Calculated properties

According to r²SCAN, orthorhombic Nb$_{2}$Pd$_{3}$Se$_{8}$ (No. 55) has a highest phonon frequency ω$_{max}$ of 290 1/cm, a phonon band center of 169 1/cm, a T$_{D}$ derived from the average phonon frequency of 323 K, a width of the widest forbidden frequency range between phonon bands of 0 1/cm, an energy of zero-point lattice vibrations of 31.3 meV atom⁻¹ and a mass-specific isochoric heat capacity at 298 K of 0.268 J/g·K.